Simulation summary

Crystal & Symmetry & Theory & Remark & Result \\
\hline
NaReF$_6$ & Fm$\bar{3}$m & SevenNet-0 (machine-learned potential) & - & Voigt–Reuss–Hill shear modulus 9.19 GPa; E$_{Hill}$ 24.64 GPa; C$_{11}$ 49.61 GPa; C$_{12}$ 13.95 GPa; C$_{44}$ 5.69 GPa; Poisson's ratio ν$_H$ in the Hill approximation 0.341 \\
AlSbSSe$_3$ & P1 & MACE-MPA-0+D3(BJ) (machine-learned potential) & doubtful: it relaxed to a cell whose proportions differ from the given one's by over 8% & compression modulus 23 GPa \\